| compound | space group | system | functional | remark | result |
|---|---|---|---|---|---|
| NaAg3HfS4 | P-43m | - | r2SCAN | - | electron effective mass m* 0.34 m₀ |
| In2GaAl2N5 | Imm2 | - | PET-MAD-S 1.6+D3(BJ) (machine-learned potential) | without LO-TO splitting | ω_max(Γ) 770 cm^-1 |
| ZnPbBr4 | P2/m | - | HSE06+D3(BJ) | - | theoretical bandgap energy 3.32 eV |
| NH4At | Imm2 | +2% biaxial strain in the (001) plane | PET-MAD-S 1.6 (machine-learned potential) | - | mean atomic volume 18.3 Å³ per atom |
| SnGe3Te8 | P-4 | - | PBEsol | - | mean atomic volume 33.1 Å³ per atom |
| SrZn5 | F-43m | - | PBEsol | without LO-TO splitting | ω_max(Γ) 207 cm^-1 |
| Sc4RhIn | P4/mmm | - | MACE-MPA-0 (machine-learned potential) | - | c44 40.23 GPa; Poisson's ratio (Hill) 0.311; longitudinal sound velocity vl (polycrystalline) 4.582 km s⁻¹; transverse sound velocity vt of the polycrystalline aggregate 2.400 km s⁻¹; Debye temperature from elastic constants 286.4 K |
| Cu8Ga | I4/mmm | - | PBEsol | - | c33 195.6 GPa; c44 88.13 GPa; Poisson's ratio (Hill) 0.349; longitudinal sound velocity vl (polycrystalline) 5.039 km s⁻¹; transverse sound velocity vt of the polycrystalline aggregate 2.425 km s⁻¹; Debye temperature from elastic constants 358.3 K |